DFT results

According to HSEsol, Ti₂Ni₂GaP (No. 160) has a calculated band gap of 0.79 eV.